Calculated properties

compound & case & method & remark & result \\
\hline
H3O⁺-assisted hydrolysis of the Ge–N bond of Ge(OH)3-NH2 (a model cluster for the oxidized germanium nitride surface) in water & plus 3 explicit H2O, etchant conc. 1 M, proceeding associatively & PBE0-D3(BJ)/SMD//B3LYP-D4 & this method missed its lab check; the change with temperature is unreliable & log10 of the reaction rate per bond in 1/s from the Eyring equation at 80 °C with 1 M etchant 6.7; log10 of the reaction rate per bond in 1/s from the Eyring equation at 160 °C with 1 M etchant 7.3 \\
aqueous cleavage of the Si-N bond of SiF3-NHSiH3 (a cluster model of silicon nitride) by acetic acid & plus 3 explicit H2O, etchant conc. 1 M, proceeding associatively & PBE0-D3(BJ)/SMD//B3LYP-D4 & this method missed its lab check; the change with temperature is unreliable; ωB97M-V's Si-N barriers are far below those from measured etch rates & log10 of the reaction rate per bond in 1/s from the Eyring equation at 80 °C with 1 M etchant 6.5 \\
H3PO4-mediated Si–O bond hydrolysis in Si(OSiH3)2Cl–OSiH3 (SiO2 cluster model) in water & plus 3 explicit H2O, etchant conc. 1 M, proceeding associatively & r²SCAN-D4/SMD//B3LYP-D4 & this method missed its lab check; the change with temperature is unreliable & log10 of the reaction rate per bond in 1/s from the Eyring equation at 80 °C with 1 M etchant 0.5; log10 of the reaction rate per bond in 1/s from the Eyring equation at 160 °C with 1 M etchant 0.6 \\
Si(GeH3)(OH)2-GeH3 + HO2⁻ reaction in aqueous solution (Si–Ge bond oxidation, SiGe cluster model) & 3 more waters included explicitly, 1 mol dm⁻³ etchant, oxidation proceeds stepwise & LC-ωPBE-D3(BJ)/SMD//B3LYP-D4 & this method missed its lab check; the change with temperature is unreliable; ωB97M-V's barriers for Ge and SiGe are far above those from measured etch rates & log10 of the reaction rate per bond in 1/s from the Eyring equation at 80 °C with 1 M etchant 4.8 \\
cleavage by aqueous HF of the Si–O bond in the PSG cluster model Si(OH)3-OPO(OH)2 & plus 3 explicit H2O, etchant conc. 1 M, proceeding associatively & r²SCAN-D4/SMD//B3LYP-D4 & this method missed its lab check; the change with temperature is unreliable & log10 of the reaction rate per bond in 1/s from the Eyring equation at 80 °C with 1 M etchant 7.1 \\
the aqueous cleavage of the Si-O bond of Si(OH)3-OH by HF2⁻ & no further explicit waters, etchant at 1 mol/L, associative path & DLPNO-CCSD(T)/CBS//B3LYP-D4 plus ωB97M-V/SMD solvation & this method missed its lab check; the change with temperature is unreliable; with so few waters the separated reactants lie too high, so the etchant seems too reactive & log10 of the reaction rate per bond in 1/s from the Eyring equation at 80 °C with 1 M etchant 7.5 \\
wet-etch step in which aqueous OH⁻ breaks the Si-O bond of the SiO2 cluster model Si(OH)2F-OSi(OH)3 & plus 2 explicit H2O, etchant conc. 1 M, proceeding associatively & r²SCAN-D4/SMD//B3LYP-D4 & this method missed its lab check; the change with temperature is unreliable & log10 of the reaction rate per bond in 1/s from the Eyring equation at 80 °C with 1 M etchant 7.2 \\
HF-assisted H2O2 oxidation of the Si-Si bond of the Si model cluster SiH(SiH3)2-SiH3 in aqueous solution & stepwise oxidation mechanism, with 3 additional explicit waters, etchant as a preformed complex at 1 M & PBE0-D3(BJ)/SMD//B3LYP-D4 & this method missed its lab check; the change with temperature is unreliable & per-bond log10 TST rate (rate in s⁻¹) for 1 M preassociated etchant at T = 80 °C -5.3 \\
wet-etch step in which aqueous OH⁻ breaks the Ga-N bond of the GaN cluster model GaCl2(H2O)-NH2 & extra explicit H2O: 3, etchant: 1 mol/L, reaction type: hydrolysis & ωB97M-V/C-PCM//B3LYP-D4 & this method missed its lab check; the change with temperature is unreliable; the metal has fewer neighbors than in many solids, so may react far more easily than its film; the metal may hold too few waters; ωB97M-V's barriers on metals are below measured ones & log10 of the reaction rate per bond in 1/s from the Eyring equation at 80 °C with 1 M etchant 8.9 \\
hydrolytic Si–O scission aided by H3PO4(aq) in the Si(CH3)3-OSiH3 cluster representing a low-k SiCOH dielectric & reactants plus 3 explicit H2O, etchant conc. 1 M, direct non-adduct route & LC-ωPBE-D3(BJ)/SMD//B3LYP-D4 & this method missed its lab check; the change with temperature is unreliable & log10 of the reaction rate per bond in 1/s from the Eyring equation at 80 °C with 1 M etchant -3.6; log10 of the reaction rate per bond in 1/s from the Eyring equation at 160 °C with 1 M etchant -2.4 \\
aqueous Si-O hydrolysis of low-k OSG (cluster model Si(CH3)(OH)2-OSi(OH)3) & 3 additional explicit water molecules, pure water, associative mechanism & LC-ωPBE-D3(BJ)/SMD//B3LYP-D4 & this method missed its lab check; the change with temperature is unreliable & log10 of the per-bond transition state theory rate in s⁻¹ at 80 °C in pure H2O -3.9; log10 of the per-bond transition state theory rate in s⁻¹ at 160 °C in pure H2O -2.7 \\
rupture of the Si–Si bond in Si(SiH3)2(OH)-SiH3 (a cluster representing silicon) on acid hydrolysis with H3O⁺ in aqueous medium & reactants plus 3 explicit H2O, etchant conc. 1 M, direct non-adduct route & ωB97M-V/C-PCM//B3LYP-D4 & this method missed its lab check; the change with temperature is unreliable; probably too high, as the hydronium must stay beside the bond & log10 of the reaction rate per bond in 1/s from the Eyring equation at 80 °C with 1 M etchant -16.3; log10 of the reaction rate per bond in 1/s from the Eyring equation at 160 °C with 1 M etchant -13.0 \\
H3O⁺-assisted Si–Ge bond oxidation by H2O2 in aqueous solution for the Si(GeH3)(OH)2-GeH3 cluster model of SiGe & stepwise oxidation mechanism, with 3 additional explicit waters, etchant as a preformed complex at 1 M & LC-ωPBE-D3(BJ)/SMD//B3LYP-D4 & this method missed its lab check; the change with temperature is unreliable; ωB97M-V's barriers for Ge and SiGe are far above those from measured etch rates & per-bond log10 TST rate (rate in s⁻¹) for 1 M preassociated etchant at T = 80 °C -2.7 \\
aqueous cleavage of the Si-Ge bond of Si(OSiH3)3-GeH3 (a cluster model of SiGe under its native oxide) by HF & plus 3 explicit H2O, etchant conc. 1 M, proceeding associatively & ωB97M-V/C-PCM//B3LYP-D4 & this method missed its lab check; the change with temperature is unreliable; ωB97M-V's barriers for Ge and SiGe are far above those from measured etch rates & log10 of the reaction rate per bond in 1/s from the Eyring equation at 80 °C with 1 M etchant -2.4 \\
aqueous scission of the indium–oxygen bond in In(OH)2(H2O)-OIn(OH)2(H2O) (a molecular model for In2O3) by HF in the presence of H3O⁺ & pathway with the new ligand coordinating to the metal first, 3 additional explicit waters, preformed etchant complex at 1 mol/L & PBE0-D3(BJ)/SMD//B3LYP-D4 & this method missed its lab check; the change with temperature is unreliable; the metal has fewer neighbors than in many solids, so may react far more easily than its film; the metal may hold too few waters; ωB97M-V's barriers on metals are below measured ones; forms with a further bridge, which can be much lower, were left out & per-bond log10 TST rate (rate in s⁻¹) for 1 M preassociated etchant at T = 80 °C 5.1 \\
aqueous cleavage of the Si-O bond of Si(OH)2(O⁻)-OSiH3 (a cluster model of SiO2 in an alkali) by HF & plus 3 explicit H2O, etchant conc. 1 M, proceeding associatively & LC-ωPBE-D3(BJ)/SMD//B3LYP-D4 & this method missed its lab check; the change with temperature is unreliable & log10 of the reaction rate per bond in 1/s from the Eyring equation at 80 °C with 1 M etchant 5.7 \\
aqueous cleavage of the B-N bond of B(OH)2-NHB(NH2)2 (a cluster model of boron nitride) by OH⁻ & plus 3 explicit H2O, etchant conc. 1 M, proceeding associatively & PBE0-D3(BJ)/SMD//B3LYP-D4 & this method missed its lab check; the change with temperature is unreliable & log10 of the reaction rate per bond in 1/s from the Eyring equation at 80 °C with 1 M etchant 1.8 \\
HF attack on a Si(OSiH3)F2-OSiH3 cluster representing SiO2 with Si–O bond rupture in aqueous medium & plus 4 explicit H2O, etchant conc. 1 M, proceeding associatively & r²SCAN-D4/SMD//B3LYP-D4 & this method missed its lab check; the change with temperature is unreliable & log10 of the reaction rate per bond in 1/s from the Eyring equation at 80 °C with 1 M etchant 5.7 \\
aqueous-phase H2O2 oxidation of the SiH2(OH)-SiH2SiH3 cluster model of Si at its Si-Si bond & 3 more waters included explicitly, 1 mol dm⁻³ etchant, oxidation proceeds stepwise & r²SCAN-D4/SMD//B3LYP-D4 & this method missed its lab check; the change with temperature is unreliable & log10 of the reaction rate per bond in 1/s from the Eyring equation at 80 °C with 1 M etchant 2.4 \\
the aqueous cleavage of the Si-Si bond of SiH2(OH)-SiF3 (a cluster model of silicon) by OH⁻ & 3 further explicit waters, etchant at 1 mol/L, associative path & r²SCAN-D4/SMD//B3LYP-D4 & this method missed its lab check; the change with temperature is unreliable & log10 of the reaction rate per bond in 1/s from the Eyring equation at 80 °C with 1 M etchant 5.8 \\
the aqueous cleavage of the Si-O bond of Si(OH)F2-OH by acid hydrolysis with H3O⁺ & 3 further explicit waters, etchant at 1 mol/L, associative path & r²SCAN-D4/SMD//B3LYP-D4 & this method missed its lab check; the change with temperature is unreliable; probably too high, as the hydronium must stay beside the bond & log10 of the reaction rate per bond in 1/s from the Eyring equation at 80 °C with 1 M etchant 2.9; log10 of the reaction rate per bond in 1/s from the Eyring equation at 160 °C with 1 M etchant 2.9 \\
HF attack on a Si(OH)3-OSiH3 cluster representing SiO2 with Si–O bond rupture in aqueous medium & plus 6 explicit H2O, etchant conc. 1 M, proceeding associatively & LC-ωPBE-D3(BJ)/SMD//B3LYP-D4 & this method missed its lab check; the change with temperature is unreliable & log10 of the reaction rate per bond in 1/s from the Eyring equation at 80 °C with 1 M etchant 1.7 \\
the aqueous cleavage of the In-O bond of InF2(H2O)-OIn(OH)2(H2O) (a cluster model of In2O3) by F⁻ & 3 further explicit waters, etchant at 1 mol/L, a path on which the metal first binds the new group & PBE0-D3(BJ)/SMD//B3LYP-D4 & this method missed its lab check; the change with temperature is unreliable; the metal has fewer neighbors than in many solids, so may react far more easily than its film; the metal may hold too few waters; ωB97M-V's barriers on metals are below measured ones; forms with a further bridge, which can be much lower, were left out & log10 of the reaction rate per bond in 1/s from the Eyring equation at 80 °C with 1 M etchant 5.5 \\
the aqueous cleavage of the Si-O bond of Si(NHSiH3)(OSiH3)(OH)-OSiH3 (a cluster model of silicon oxynitride) by HF with H3O⁺ & 3 further explicit waters, etchant at 1 mol/L, its parts already together, associative path & PBE0-D3(BJ)/SMD//B3LYP-D4 & this method missed its lab check; the change with temperature is unreliable & per-bond log10 TST rate (rate in s⁻¹) for 1 M preassociated etchant at T = 80 °C 5.3 \\